Ag2Au4Pd5 in P-1
functional: r2SCAN+SOC
remark: doubtful: it includes the strain energy of another functional's geometry
ΔH_f: -0.12 eV/atom

RbCdInI6 in P312
functional: DFT-r2SCAN
ΔH_f: -1.05 eV/atom

PtCoB2 in C2/m
functional: DFT-r2SCAN
ΔH_f: -0.02 eV/atom

Rh4PtGa5 in P4/mmm
functional: optB88-vdW
remark: doubtful: it includes the strain energy of another functional's geometry
ΔH_f: -0.52 eV/atom

Ti4WNbSi2C8 in Pm
functional: r2SCAN+SOC
remark: doubtful: it includes the strain energy of another functional's geometry
ΔH_f: -0.15 eV/atom

AlCuZr in P-6m2
functional: r2SCAN-L
remark: doubtful: it includes the strain energy of another functional's geometry
ΔH_f: -0.41 eV/atom

In2CaAs2O7 in R32
functional: DFT (LDA)
ΔH_f: -1.82 eV/atom

Al4CuCo2Ru in I4/mmm
functional: DFT-HSE06
remark: doubtful: it includes the strain energy of another functional's geometry
ΔH_f: -0.52 eV/atom

η-carbide-type Cu3Ti3O
functional: SevenNet-0 (machine-learned potential)
ΔH_f: -0.88 eV/atom

Ti2Br4ICl in Pm
functional: optPBE-vdW
ΔH_f: -1.54 eV/atom

Po2Bi2S in R-3m
functional: DFT (LDA)
ΔH_f: -0.28 eV/atom

InPtMg2Sr in I4mm
functional: DFT-HSE06
remark: doubtful: it includes the strain energy of another functional's geometry
ΔH_f: -0.57 eV/atom